{"formula": "I4/mmm VNi3(001) on P63/mmc BaNiO3(11-20)", "xc": "r2SCAN+rVV10", "remark": "this method failed a lab check: work of separation", "work per unit area to separate the interface into two free surfaces [J/m^2]": 4.20}